Calculated properties

| crystal | space group | case | theory | result | measured |
|---|---|---|---|---|---|
| GaAuFe2 | No. 225 | - | SevenNet-l3i5 (machine-learned potential) | ΔHf 0.08 eV/atom | - |
| diantimony tritelluride | No. 62 | - | r2SCAN+D3(BJ) | reciprocal of the direction-averaged inverse hole effective mass 1.509 m_0 | Sb2Te3 (R-3m): hole mass = 0.34 m_e (lower valence band, pocket principal axis m2) |
| Mn2Sb2Te5 | No. 164 | ferromagnetically ordered | rev-vdW-DF2 | atomic volume 28.6 A^3/atom | - |
| ZnPb2F6 | No. 71 | - | LDA | theoretical band-gap energy 3.71 eV | - |
| Bi2As4SeTe8 | No. 8 | - | r2SCAN+D3(BJ) | mass per unit volume 6.758 g/cm3; average nearest-neighbor distance 2.829 Å; lattice constant a 21.64 Å; lattice parameter b 4.132 Å; c-axis lattice parameter 11.11 Å; interaxial angle β in the conventional cell 116.0 degrees | - |
| Zn4SSeTe2 | No. 156 | - | Stillinger-Weber (force field) | softest optical mode frequency at q = 0 (negative if unstable) 48.80 cm-1 | - |
| Rb2LiSbI6 | Fm-3m | - | r2SCAN | mass per unit volume 4.149 g/cm3; average nearest-neighbor distance 3.217 Å; lattice constant a 11.93 Å; average nearest-neighbor distance at the 12-coordinate Rb site 4.219 Å | - |
| PbHfSi2O8 | No. 47 | - | PBE | mass per unit volume 7.150 g/cm3; average nearest-neighbor distance 1.908 Å; lattice constant a 3.013 Å; lattice parameter b 6.554 Å; c-axis lattice parameter 6.701 Å; average nearest-neighbor distance at the 6-coordinate Hf site 2.034 Å | - |